We ran DFT-PBEsol on a (001) film of HfZrO4 (about 7 Å thick ({100} on the underlying tetragonal axes)) and found that its ionization potential is 5.86 eV. We ran DFT (r2SCAN) on a (11-20) slab of TiBi2AlO6 in R-3 (5.5 Å film) and found that its ionization potential is 3.62 eV. We ran PBE+D3+U on the (100) surface of Zn3O2S in Imm2 (6.9 Å film) and found that its ionization potential is 6.23 eV. We ran PBE0@PBE on a (10-10) slab of wurtzite GaN in P63mc (8.3 Å film) and found that its ionization potential is 6.90 eV. Experimentally, GaN (P63mc) has an ionisation energy of 7.5 eV (p-type; sum of electron affinity and band gap). When a (100) slab of Zn3S2Se in Imm2 (5.7 Å film) is calculated with DFT (LDA), the ionization potential is 6.01 eV. When a (110) slab of chalcopyrite AgInSe2 in I-42d (4.4 Å film) is calculated with hybrid DFT (HSE06), the ionization potential is 6.52 eV. We ran r²SCAN+rVV10 on a (110) slab of Ba2YNbO6 in Fm-3m (6.0 Å film) and found that its ionization potential is 5.23 eV. We ran PBEsol+D3 on the (010) surface of Ga2AlAs2Sb in Cm (6.3 Å film) and found that its ionization potential is 4.92 eV. When a (11-20) slab of AlInO3 in R3c (10.4 Å film) is calculated with HSE06@PBE, the ionization potential is 7.86 eV. We ran DFT-PBEsol on a (001) slab of diamond cubic Si in Fd-3m (5.4 Å film, hydrogen-capped) and found that its ionization potential is 5.36 eV. When a sheet of SiP is calculated with DFT (r2SCAN), the ionization potential is 6.03 eV. When the (100) surface of rutile GeO2 in P42/mnm (11.2 Å film) is calculated with PBEsol+D3(BJ), the ionization potential is 8.28 eV. When a (11-20) slab of InAl2AsSb2 in P3m1 (6.6 Å film) is calculated with DFT (LDA), the ionization potential is 5.04 eV. When gallium substituting for cadmium (Ga_Cd) in a sheet of CdI2 (1 in 12) is calculated with BLYP+D3(BJ), the ionization potential is 5.09 eV. We ran WC on a (110) slab of cubic BP (6.4 Å film) and found that its ionization potential is 5.59 eV. We ran HSE06@PBE on a (001) slab of reidite (ZrSiO4) (10.6 Å film) and found that its ionization potential is 8.70 eV. When hafnium substituting for vanadium (Hf_V) (site 2 of 2) in a sheet of V2MoO8 (1 in 6) is calculated with DFT-PBE (remark: doubtful), the ionization potential is 8.45 eV. When the (10-10) surface of wurtzite AlP in P63mc (13.4 Å film) is calculated with PBEsol+D3, the ionization potential is 5.75 eV. We ran DFT-PBE on a (110) slab of cubic BAs (15.3 Å film) and found that its ionization potential is 5.08 eV. When a (11-20) slab of SnCd2Se2Te in P-3m1 (4.2 Å film) is calculated with PBE+D3, the ionization potential is 5.25 eV. When a (100) slab of PbSbO2Br in I4mm (5.9 Å film) is calculated with DFT-PBE, the ionization potential is 5.24 eV. When a sheet of Sb4SeTe5 in P2/m (3 layers) is calculated with PBE+D3(BJ), the ionization potential is 4.64 eV. When a (001) slab of SiO2 (about 9 Å thick, with S for the outermost O) is calculated with DFT-PBE, the ionization potential is 7.07 eV. When a (11-20) slab of MgSiN2 in P3m1 (6.2 Å film) is calculated with DFT-PBEsol, the ionization potential is 4.98 eV.